When praseodymium dihydride (110)/rhombohedral lanthanum aluminate (10-14) is calculated with r2SCAN+rVV10 (remark: this method failed a lab check: work of separation), the work of separation is 1.72 J/m².
We ran r2SCAN+rVV10 on Im-3m Cs(100) on P6/mmm NdGa2(10-12) and found that its work of separation is 1.07 J/m², its shortest distance across is 3.71 Å and its contact potential is -2.24 eV.